Calculated properties

We ran rSCAN on monoclinic In2Sb2Te3SSe2 (space group Pm) (remark: doubtful: it includes the strain energy of another functional's geometry) and found that its mixing enthalpy with respect to P21/m InSbS2Se and P21/m InSbTe2Se is 27.00 meV per atom.